| Formula | Space group | Case | Functional | Remark | Result |
|---|---|---|---|---|---|
| AgSbSe(100) surface | Pnma | - | r²SCAN+rVV10 | - | VBM depth below vacuum 4.72 eV |
| Pd2Au2MoTe5 | P1 | - | r²SCAN+rVV10 | - | magnetic moment 0.00 Bohr magnetons per atom |
| AlBrF4 | P2_1/c | - | r2SCAN | - | bulk elastic modulus 38 GPa |
| Sc2Mn3Co(11-20) surface | P6_3/mmc | no spin | PBEsol | - | vacuum work function 3.71 eV |
| HoCr2O5 | Cmcm | - | r²SCAN+U | - | modulus of rigidity (G) 63 GPa; modulus of elasticity 167 GPa |
| IrTe2 (iridium ditelluride) | C2/m | no spin | r²SCAN+rVV10 | - | ΔHf -0.34 eV per atom |
| InAlSnO4 | P2_1/m | - | r²SCAN+rVV10 | - | magnetic moment 0.00 Bohr magnetons per atom |
| BaSrY2S5 | P4/mmm | - | r2SCAN | - | ΔHf -2.25 eV per atom |
| FeCoAu2 | P4/mmm | compare: mixture | RPBE against the same mixture relaxed again | - | E_RPBE(compound) − E_RPBE(competing-phase mixture) 218 meV per atom |
| Mg2Cr2S5 | Pmc2_1 | - | r²SCAN+rVV10 | - | ΔHf -1.33 eV per atom |
| Ru2WO6 | P2_1/c | - | r2SCAN | - | site magnetic moment (max.) 0.66 μB; volume magnetization μ0M 0.12 T; magnitude of the spin polarization at the Fermi level 93 %; magnetic energy difference ΔE = E_other − EFM (lowest-energy other order) -12 meV per magnetic atom |
| BaCr5Fe3 | P-3m1 | - | r2SCAN | - | site magnetic moment (max.) 2.98 μB; volume magnetization μ0M 0.00 T; magnitude of the spin polarization at the Fermi level 0.00 % |
| Sn3Sb2Te6 | R-3m | - | r²SCAN+rVV10 | - | E_hull (compound itself excluded from the hull) 15 meV per atom; D(EF) 0.04 per eV per atom |
| PtIrBr7 | P-1 | - | r²SCAN+rVV10 | - | crystallographic density Dx 6.51 g/cm3; E_hull (compound itself excluded from the hull) 3 meV per atom; atomisation energy per atom 3.02 eV per atom |
| Al2RuO5 | P-1 | - | r2SCAN | - | volume 10.2 Å^3/atom |
| Cr2SiOSe4 | P3m1 | - | r²SCAN+rVV10 | - | volume 21.2 Å^3/atom |
| Si10B11 | P-1 | no spin | r2SCAN | - | crystallographic density Dx 2.37 g/cm3; atomisation energy per atom 5.37 eV per atom; D(EF) 0.048 per eV per atom |
| In7Si2 | P2_1/c | - | r2SCAN | - | volume 25.8 Å^3/atom |
| Gd2IrO5 | C2/m | - | r²SCAN+rVV10 | the magnetic order is undecided | magnetic moment 0.00 Bohr magnetons per atom |
| PdRu2O4 | Ima2 | - | r2SCAN | the magnetic order is undecided | site magnetic moment (max.) 0.75 μB; volume magnetization μ0M 0.00 T; magnitude of the spin polarization at the Fermi level 0.00 % |
| Rh(NO2)3 | R3 | - | HSE06 | - | computed minimum direct band gap 3.83 eV |
| La3Nb2Ge2 | P4/nmm | - | r2SCAN | the magnetic order is undecided | magnetic moment 0.06 Bohr magnetons per atom |
| RhZn3Sb3 | P-3 | no spin | r²SCAN+rVV10 | - | volume 21.9 Å^3/atom |
| Sr3La3CoPd5As6 | P31m | - | r2SCAN | - | crystallographic density Dx 6.93 g/cm3; E_hull (compound itself excluded from the hull) 29 meV per atom; atomisation energy per atom 4.51 eV per atom; D(EF) 0.26 per eV per atom |